Calculated properties

r2SCAN predicts that Ag3SnSe4 in Fmm2 has an average DOS within approximately ±0.4 eV of the Fermi level of 0.528 states/eV per atom.
r2SCAN predicts that the (110) surface plane of Ta3W2Ru in P4/mmm (slab thickness = 6.8 Å) has a surface energy per unit area of 3.16 J/m2.
PET-OMAD-S (machine-learned potential) gives the (001) surface plane of Na3NbSe4 in I-43m (slab thickness = 14.7 Å) a surface energy per unit area of 0.21 J/m2.
MACE-MPA-0 (machine-learned potential) gives Ba3ScO in Pm-3m an average volume per atom of 35.4 A^3/atom.
WC predicts that Sr2PdAuIn4 in Amm2 has an average DOS within approximately ±0.2 eV of the Fermi level of 0.420 states/eV per atom.
MACE-MPA-0 (machine-learned potential) gives PdSeS in P213 (remark: doubtful: the cell and its end members may not have kept one structure) a mixing enthalpy with respect to Pa-3 PdSe2 and Pa-3 PdS2 of 22.61 meV/atom.
N12 predicts that a tin dopant on a niobium site (6-fold site) in hexagonal perovskite Ba5Nb4O15 (1 in every 4 substituted) has a substitutional energy of 5.82 eV.
PET-MAD-S 1.6 (machine-learned potential) predicts that AuSnSb in Pbca has a bulk modulus B0 of 80 GPa.